When ZrNiGe half-Heusler (+3% equibiaxial strain in (001)) is calculated with PBEsol, the min. optical phonon freq. at Γ (imag. as negative) is 189.4 1/cm, the average κL at 300 K is 15.43 W/(m·K), the κL perpendicular to c at 300 K is 14.59 W/(m·K), the c-axis κ_lat at 300 K is 17.12 W/(m·K) and the average lattice thermal conductivity of the isotopically pure crystal at 300 K is 17.74 W/(m·K).
We ran PBEsol on SnGe3Si6 (space group Imm2) and found that its min. optical phonon freq. at Γ (imag. as negative) is 51.79 1/cm.
We ran MACE-MPA-0 (machine-learned potential) on Ba3Sc2O7 (space group I4/mmm) and found that its min. optical phonon freq. at Γ (imag. as negative) is 52.67 1/cm.
We ran r2SCAN on chalcopyrite MgSiAs2 (shear strain of +1.8% between the [001] and [100] directions) and found that its min. optical phonon freq. at Γ (imag. as negative) is 85.84 1/cm, its orientationally averaged electronic relative permittivity εr,∞ is 8.704 and its long-wavelength index of refraction (isotropic average) is 2.950.
When Cu2GaSbSe4 (space group I-42m) is calculated with PET-OMat-S (machine-learned potential), the min. optical phonon freq. at Γ (imag. as negative) is 38.30 1/cm.
When Mg2CdZn2Te5 (space group I-4m2) is calculated with PBEsol, the min. optical phonon freq. at Γ (imag. as negative) is 32.76 1/cm, the orientationally averaged electronic relative permittivity εr,∞ is 7.457, the average κL at 300 K is 5.386 W/(m·K), the κL perpendicular to c at 300 K is 6.258 W/(m·K), the average lattice thermal conductivity of the isotopically pure crystal at 300 K is 5.513 W/(m·K) and the long-wavelength index of refraction (isotropic average) is 2.731.
We ran r2SCAN on AgIrS2 (space group P-3m1) (using the NaIrS2 cell parameters) and found that its min. optical phonon freq. at Γ (imag. as negative) is -26.25 1/cm.
When ScCuGa2 (space group R-3m) is calculated with PBEsol, the min. optical phonon freq. at Γ (imag. as negative) is 102.0 1/cm, the ab-plane electron-phonon resistivity at 300 K is 20.37 μΩ·cm, the c-axis resistivity due to electron-phonon scattering at 300 K is 24.54 μΩ·cm, the electron-phonon interaction constant lambda is 0.436 and the conduction-electron mean free path at 300 K is 6.291 nm.